Computed values

* Li3MgRh4Zn4 [Cm]: HSE12+SOC (remark: doubtful: it includes the strain energy of another functional's geometry) ΔE_mix vs. Amm2 MgRhZn and Amm2 LiRhZn 17.45 meV atom⁻¹